Computed values

| compound | space group | system | functional | remark | surface energy [J/m2] |
|---|---|---|---|---|---|
| Ca-Cu-Sn compound CaCu4Sn2 | I4/mcm, tetragonal | (1 0 0) surface plane | r2SCAN | - | 0.89 |
| Hf-Ir-Cu compound HfIrCu | Cmcm, orthorhombic | (0 1 0) surface plane | r2SCAN | - | 2.08 |
| Mn-Co-Ga compound MnCo5Ga2 | I4/mmm, tetragonal | (1 0 0) surface plane | r2SCAN | - | 1.89 |
| CsOsO3N | Pnma, orthorhombic | (2 1 0) surface plane | r2SCAN | - | 0.13 |
| Al5Se8 (aluminum selenide) | F-43m, cubic | (2 1 0) surface plane | PBEsol | perhaps lowered by a distortion | 0.26 |
| Th-Pt-Zn compound ThPt2Zn4 | I4/mmm, tetragonal | (3 2 1) surface plane | r2SCAN | - | 1.05 |
| Zr-Os compound ZrOs2 | P63/mmc, hexagonal | (0001) surface plane | r2SCAN | - | 2.91 |
| ScMo2O6 (scandium molybdenum oxide) | P42/mnm, tetragonal | (1 0 0) surface plane | r2SCAN | - | 1.18 |
| MgHgS2 | P-4m2 | (001) surface | r2SCAN | - | 0.26 |
| Bi3SbTe6 | P21/m, monoclinic | (2 0 -3) surface plane | r2SCAN | - | 0.13 |
| La3AgSiS7 | P63, hexagonal | (10-10) surface plane | r2SCAN | - | 0.63 |
| La2TlN (lanthanum thallium nitride) | Cmcm, orthorhombic | (1 5 0) surface plane | r2SCAN | - | 0.76 |